DFT results

KZnInSe₃ in Cmcm; r2SCAN; net spin moment: 0.00 Bohr magnetons per atom
Zr₆PtGa in Pm3̄, (111)-oriented surface; r2SCAN; energy of hydrogen adsorption with the regularized-restored SCAN (r²SCAN) functional: -1.20 eV; adsorption energy of OH calculated with the r²SCAN functional: -2.786 eV; r2SCAN adsorption energy of H relative to that of OH: 1.58 eV